{"formula": "periclase (magnesium oxide)", "case": "vacancy–boron defect pair (v_O–B_Mg), charge state +2, Cs symmetry", "xc": "HSE06 at r²SCAN's lattice", "mean B–O distance (defect B to 3 O neighbours) [Å]": 1.401}